First-principles data

Crystal; Case; Theory; Remark; Result
aqueous acid–base equilibrium [Cd(C2O4)(H2O)4] ⇌ [Cd(C2O4)(OH)(H2O)2]⁻ + H⁺ + H2O; ligand, in any protonation state: oxalate; LC-ωPBE-D3(BJ)/SMD//B3LYP-D4 with no outer waters and a literature proton hydration energy; "the same calculation in ωB97M-V/SMD missed its lab check; the method's mean absolute error on like measurements is 4.1 log units"; pK_a at 25 °C 11.3
uncovered (111) face of copper; "N atom (in C8H24N4Ta; bonded to 2 C and Ta; one of 4 alike) of the adsorbed product of the step Ta(NMe2)5 → Ta(NMe2)4* + NMe2*, adsorption density 1.14 nm⁻²"; r2SCAN+rVV10; the product may have lower forms; "N–C bond length 1.44 Å; N–Ta bond length 1.95 Å; height h above the top non-H atom of the adsorbate-free slab 3.3 Å"
perovskite LaLuO3; (111) film at 0% biaxial strain, space group Pnma, pseudocubic axes a ≤ b ≤ c; PBEsol on r2SCAN+rVV10 geometries; this method missed its lab check; "high-frequency dielectric constant along a 4.71; high-frequency relative permittivity ε∞ in the b direction 4.71; high-frequency dielectric constant along c 4.53"
α-quartz SiO2; silicon vacancy defect adjacent to a hydrogen interstitial defect (Vac(Si)–H(i)), energetically preferred configuration in each charge state; HSE06; "the supercell may bias an open shell's anisotropy; depends on the cell's size; not checked against measurements"; "dE_f/dε_∥ ((001) biaxial strain, tension positive, charge state +1, EF = E_VBM) -6 meV/%; dE_f/dε for uniaxial stress ∥ [100] (ε > 0 in tension, q = +1, EF = E_VBM, min. over orientations) -54 meV/%; strain coefficient of the formation energy (tension positive) for uniaxial loading along [100] with free lateral relaxation, most positive over orientations, charge +1, Fermi level at EV 60 meV/%"